Computed values

formula, case, functional, remark, Bader charge on the attacked Nb atom [e], Bader charge on the leaving O atom [e]
non-crystalline Nb2O5, "reaction Nb-O + CH3OH → Nb-OCH3 + H-O of one molecule with one Nb-O bond, single 3.39 Å bond chosen for a low TS, attacked Nb in NbO_5 coordination, leaving O in ONb_2 coordination with angles of 113° and 134° to the bond, before the molecule comes", r2SCAN+rVV10, a learned potential made the glass, 2.77, -1.09